Simulation summary

Within finite-field PBEsol, those unreacted O-H bonds that were held in place (12 per cell) around the step O-H* + O-MoF5* → (O)2MoF4* + HF (earlier: MoF6 binds at O-H and loses F as HF) on hydroxylated α-Al2O3(0001), with 15.3 bridging OH per nm² (1.4 nm² cell) (remark: not checked against measurements; each bond is taken as a local mode) is found to have a summed IR stretch intensity (before the step, E ⊥ surface) of 77 km/mol.